ordered W$_{0.25}$Mo$_{0.75}$S$_{2}$ (P$\bar{6}$m2), Va$_\text{Mo}^{×}$ (site 2 of 2), 48-atom cell; r2SCAN+D3(BJ); largest atomic spin magnetic moment 0.275 μ_B
Cu$_{2}$Ag$_{2}$TeO$_{6}$, slab model of the (010) surface, about 9 Å thick (on the ordered crystal's own axes), with Co for the outermost Cu; HSE06; largest atomic spin magnetic moment 2.559 μ_B
MnGe4Se5, (100) film, about 9 Å thick, with Pb for the outermost Ge; SOGGA; largest atomic spin magnetic moment 4.178 μ_B
H$_{2}$MnAsO$_{5}$ (C2/c); PBEsol (remark: not the ground state); largest atomic spin magnetic moment 3.305 μ_B
Rb2NaMnO4 (P21/m); r2SCAN; largest atomic spin magnetic moment 1.547 μ_B
Cr$_{2}$MnAg$_{2}$S$_{6}$ (C2/m); HISS; largest atomic spin magnetic moment 3.592 μ_B
NbSi$_{15}$N$_{16}$O$_{8}$ (P1); LDA; largest atomic spin magnetic moment 0.744 μ_B
AmOCl (P4/nmm); mBEEF; largest atomic spin magnetic moment 6.138 μ_B